Q: What does r2SCAN+rVV10 give for the reaction Si-CH3 + HBr → Si-Br + CH4 of one molecule with one Si-CH3 bond in porous OSG (SiCOH) with CH3/Si = 2/3 (Si<sub>27</sub>C<sub>18</sub>O<sub>45</sub>H<sub>54</sub> cell) (one bond chosen as representative, 1.84 Å long, coordination 3 O + 1 C at the attacked Si and 3 H + 1 Si at the leaving C, angles to the bond at that C 110°, 110°, 112°) (remark: this method missed its lab check on reaction energies; the glass is a bond-switching model)?
A: The ΔE<sub>r</sub> (free gas + empty glass → reacted glass + free gaseous byproduct, < 0 if favorable) is -0.97 eV.

Q: What does HSE06-D3(BJ)//r2SCAN+rVV10 with a CCSD(T) cluster correction give for the etch step (*O)2SiF2 + HF(g) + H2O(g) → (*O)SiF3 + *OH + H2O(g) (HF breaking the Si-O back bond, with H2O as the proton's relay) on α-quartz SiO2(0001) with 9.7 F per nm² (1.44 nm² cell) (remark: not checked against measurements; a state may be no true minimum)?
A: The energy of the separated products relative to the separated reactants is 0.10 eV.

Q: What does RPBE//rev-vdW-DF2 give for the reaction CH3CHCH2N(CH3)CH3* → CH3CHCH2* + N(CH3)2* on Al-terminated Ni2Al3(10-11) (remark: not checked against measurements)?
A: The surface reaction energy ΔE, each adsorbate in its own cell is -1.11 eV.

Task: estimate the r2SCAN+rVV10//rev-vdW-DF2 result for the reaction SiCl3OCH(CH2N(CH3)2)(CH3)* → dmap* + SiCl3* on Ni/Si-terminated NiSi(010) (axes b < a < c) (dmap: 1-dimethylamino-2-propoxide) (remark: not checked against measurements; the surface itself rearranges).
Answer: surface reaction energy ΔE, each adsorbate in its own cell -1.10 eV

Task: estimate the r2SCAN+rVV10 result for the reaction In-O + CH3OH → In-OCH3 + H-O of one molecule with one In-O bond in amorphous-phase In<sub>2</sub>O<sub>3</sub> (average of 3 typical bonds) (remark: this method missed its lab check on reaction energies; a learned potential made the glass; the search is unsure in glasses with a metal; many such bonds gave no path; at some sites the attacked bond doesn't fully break; at some sites it includes a lasting rearrangement of the glass).
Answer: net reaction energy E<sub>rxn</sub> (reference: molecule in vacuum and empty glass matrix, negative values favorable) 3.03 eV

Q: What does optB88-vdW//rev-vdW-DF2 give for the surface step CHCHCH* → C<sub>2</sub>H<sub>2</sub>* + CH* on silicon/titanium-terminated C54-TiSi<sub>2</sub>(131), cell axes a < b < c (remark: not checked against measurements)?
A: The surface reaction energy ΔE, each adsorbate in its own cell is -0.07 eV.

Task: estimate the RPBE//rev-vdW-DF2 result for Si<sub>2</sub>H<sub>6</sub>* + F* → SiH<sub>3</sub>SiH<sub>2</sub>* + HF* on Mo(110) predosed to 7.1 F per nm² (1.12 nm² surface supercell) (remark: not checked against measurements; the layer rearranges into a higher form than its reference, and a lower one may exist; an adsorbate has partly split; an adsorbed state may be short-lived; it may split as it lands).
Answer: surface reaction energy ΔE, each adsorbate in its own cell 0.94 eV

Task: estimate the HSE06-D3(BJ)//r2SCAN+rVV10 with a CCSD(T) cluster correction result for the etch step (*Si)GeH(OH)2 + H(g) → *Si• + GeH2(OH)2(g) (H• breaking the last Ge-Si back bond, from the Ge side) on H-covered Si(111) with one adatom bound to each topmost Si (1.15 nm² supercell) (remark: not checked against measurements).
Answer: energy of the separated products relative to the separated reactants -0.71 eV, energy of the adsorbed products relative to the separated reactants -0.96 eV and E<sub>des</sub> of the gaseous product 0.25 eV

Task: estimate the rev-vdW-DF2//r2SCAN+rVV10 result for the reaction WF6 → WF5* + F* (dissociative adsorption) on clean titanium (0001) surface (surface cell area 1.19 nm²) (remark: not checked against measurements; its electronic state is in doubt; other bonds change too; r2SCAN+rVV10's magnetism here may be an artefact).
Answer: reaction energy relative to the separated reactants -8.69 eV

Q: What does RPBE//rev-vdW-DF2 give for cyclo[CCCH<sub>2</sub>CH<sub>2</sub>CHCHCH<sub>2</sub>CH<sub>2</sub>]* → cyclo[CCCH<sub>2</sub>CH<sub>2</sub>CCHCH<sub>2</sub>CH<sub>2</sub>]* + H* on Ir(100) (remark: not checked against measurements)?
A: The surface reaction energy ΔE, each adsorbate in its own cell is -0.45 eV.

Q: What does RPBE//r2SCAN+rVV10 give for the etch step *Al + *NH + HCl(g) + H2O(g) → *Al-Cl + *NH-H + H2O(g) (HCl splitting its H-Cl bond over Al and NH, with H2O as the proton's relay) on (10-10)-oriented AlN with one Al–OH bond per surface Al and one N–H bond per surface N (0.93 nm² supercell) (remark: not checked against measurements; other bonds change too; the surface is metastable, as it has a lower form)?
A: The net energy change from separated reactants to separated products at the best site located is 1.88 eV.

Task: estimate the RPBE//rev-vdW-DF2 result for the reaction Si2H6* → SiH3SiH2* + H* on Si-terminated tetragonal WSi2(112) precovered with 14.5 Si per nm² (1.24 nm² cell) (remark: not checked against measurements; the surface itself rearranges; the layer rearranges into a lower form than its reference; an adsorbed state may be short-lived; the search may have missed a lower arrangement of the layer).
Answer: surface reaction energy ΔE, each adsorbate in its own cell -1.06 eV

Q: What does r2SCAN+rVV10//rev-vdW-DF2 give for the reaction AlH2(Me-amd)* → AlH2* + Me-amd* on Al/Cu-terminated η2-CuAl(001) (axes b < c < a) (Me-amd: N,N'-dimethylacetamidinate) (remark: this method puts whole depositions too far uphill)?
A: The surface reaction energy ΔE, each adsorbate in its own cell is -0.13 eV.

Task: estimate the r2SCAN+rVV10 result for the reaction BH3 → BH2* + H* (dissociative adsorption) on clean rhodium (111) surface (surface cell area 0.99 nm²) (remark: not checked against measurements; other bonds change too; r2SCAN+rVV10's magnetism here may be an artefact).
Answer: reaction energy relative to the separated reactants -3.09 eV

Task: estimate the optB88-vdW//rev-vdW-DF2 result for the reaction Hacac* → acac* + H* on Al/Cu-terminated θ-CuAl2(101) (Hacac: acetylacetone (enol), acac: acetylacetonate) (remark: not checked against measurements).
Answer: surface reaction energy ΔE, each adsorbate in its own cell -0.96 eV

Q: What does rev-vdW-DF2 give for the surface step Ru(dmbd)(CO)<sub>3</sub>* → Ru(CO)<sub>3</sub>* + dmbd* on Ru(10-15) (dmbd: 2,3-dimethylbutadiene) (remark: this method puts whole depositions too far uphill)?
A: The surface reaction energy ΔE, each adsorbate in its own cell is -0.94 eV.

Task: estimate the rev-vdW-DF2 result for the reaction Hf(cyclo[CCHCHCHCH])CpCl2* → HfCpCl2* + cyclo[CCHCHCHCH]* on Si-terminated HfSi(210) (axes b < c < a) (remark: this method puts whole depositions too far uphill; an adsorbate's ring lies on the surface, and has nearly left its metal).
Answer: surface reaction energy ΔE, each adsorbate in its own cell -0.79 eV

Task: estimate the r2SCAN+rVV10//rev-vdW-DF2 result for the reaction TiCpCl* → TiCl* + (Cp)* on Si/Ti-terminated Ti5Si3(0001) (remark: this method puts whole depositions too far uphill; run without spin, with rev-vdW-DF2's change with spin added; the program warned about an electronic state).
Answer: surface reaction energy ΔE, each adsorbate in its own cell 0.42 eV

Task: estimate the r2SCAN+rVV10 result for the reaction SnCl4(g) → SnCl3* + Cl* (dissociative adsorption; SnCl3 goes to the Sn atom and Cl to the Ge atom) at neighbouring atoms of two dimers in one row (bare Ge and bare Sn) on otherwise hydrogen-covered germanium (001)-(2×1) surface (surface cell area 2.56 nm²) (remark: not checked against measurements).
Answer: reaction energy relative to the separated reactants -2.55 eV

Task: estimate the r2SCAN+rVV10 result for the reaction Si-N + HBr → Si-Br + H-N of one molecule with one Si-N bond in amorphous-phase Hf<sub>2</sub>Si<sub>2</sub>O<sub>5</sub>N<sub>2</sub> (at one 1.78 Å bond picked for a low product and as typical, with the attacked Si bonded to 3 O and 1 N, and the leaving N to 3 Si at angles of 116° and 120° to the bond) (remark: this method missed its lab check on reaction energies; a learned potential made the glass; the search is unsure in glasses with a metal; the molecule falls apart with next to no barrier).
Answer: net reaction energy E<sub>rxn</sub> (reference: molecule in vacuum and empty glass matrix, negative values favorable) -0.54 eV

Q: What does r2SCAN+rVV10 give for the etch step (*N)2(*NH)Si(NH2) + HF(g) + NH3(g) → (*N)2(*NH)SiF + NH3(g) + NH3(g) (HF replacing NH2, with NH3 as the proton's relay) on amorphous Si3N4 with 4.3 NH2 and 4.3 NH per nm² (at the Si that starts bonded to N at 1.71, N at 1.71, N at 1.81 and N at 1.85 Å, whose 1.71 Å bond breaks, 1.16 nm² cell) (remark: not checked against measurements; its edge-sharing tetrahedra may be unusually reactive; one patch of a glass that a learned potential made; one site of one small amorphous model; the surface is metastable, as it has a lower form)?
A: The energy of the separated products relative to the separated reactants is -0.99 eV, the energy of the adsorbed products relative to the separated reactants is -1.78 eV and the product desorption energy (total for both gas molecules) is 0.79 eV.

Task: estimate the RPBE//r2SCAN+rVV10 result for the reaction SiH3* + H* → SiH2* + H2(g) (elimination from an adsorbed fragment; the group's H leaves with the other site's H) at two bonded surface atoms (In-H and N-SiH3) on otherwise clean InN(10-10) (1.61 nm² cell) (remark: not checked against measurements).
Answer: E<sub>rxn</sub> to fully separated products 1.73 eV, reaction energy, final state = products on the surface before desorption 1.73 eV and ΔE<sub>des</sub> of the gaseous product 0.00 eV

Task: estimate the r2SCAN on r2SCAN+rVV10 geometries result for the reaction B-N + HCl → B-Cl + H-N of one molecule with one B-N bond in sp²-bonded amorphous BN (single typical site: bond length 1.44 Å, B under attack with 3 N neighbors, departing N with 3 B neighbors and angles to the bond of 110° and 119°) (remark: the same calculation in r2SCAN+rVV10 missed its lab check on reaction energies; the glass is a bond-switching model).
Answer: net reaction energy E<sub>rxn</sub> (reference: molecule in vacuum and empty glass matrix, negative values favorable) 1.48 eV

Task: estimate the r2SCAN+rVV10//rev-vdW-DF2 result for the reaction Hf(N(CH3)2)4(NH2)* → Hf(N(CH3)2)4(NH)* + H* on Hf/N-terminated HfN(100) (remark: this method puts whole depositions too far uphill).
Answer: surface reaction energy ΔE, each adsorbate in its own cell -0.82 eV